With CHGNet 0.3.0 (machine-learned potential), we obtain for Rb4AuI3 (space group Cmmm) (at 2 GPa) (remark: doubtful: it relaxed to a cell whose proportions differ from the given one's by over 8%) a cell volume per atom of 44 Å³ per atom.
Calculations on Mg3AlGaSe6 (space group R3m) with OFR2 yield an E_f of -1.0 eV/atom.